a-SiO2 (4.1 OH/nm²), band of the Si-O stretch of OH bonded to Si (mixed with the motion of the slab's own bonds; the lower in wavenumber of 2 such; one mode per cell) at the reacting site before the step O-H* + O-SiH3* → (O)2SiH2* + H2 (earlier: SiH3(NiPr2) binds at O-H and loses NiPr2 as HNiPr2), lateral cell size 1.5 nm² by rev-vdW-DF2 (remark: such values missed their lab check in r2SCAN+rVV10; one small patch, and a learned potential made the glass) -> harmonic wavenumber 904 cm-1
F interstitial defect in amorphous InGaZnO4, cooling rate = 270 K/ps, fluoride site at q = -1, bond lengths F–In 2.09 and 2.35 Å, F–Zn 2.14 Å, EF at the CBM, referenced to ½F2 by HISS (remark: a learned potential made the glass; not checked against measurements; one site in one model) -> formation energy (charge -1) -3.49 eV
Cl solute atom in the Σ7 (321)/[-111] symmetric tilt GB in face-centred cubic Cu, Cu-site substitution, d = 0.7 Å from the GB plane, GB area per solute 0.96 nm² by r²SCAN (remark: this method missed its lab check) -> segregation energy from a substitutional site in bulk Cu (negative if bound) -0.93 eV
isolated Sn atom on defective free-standing ML 1H-MoS2 (one V_S, upper S sublayer), adsorbed from above, 80-atom sheet supercell by r2SCAN+rVV10 -> highest filled level relative to the vacuum (on the atom's side) -5.66 eV, lowest empty level relative to the vacuum (on the atom's side) -5.01 eV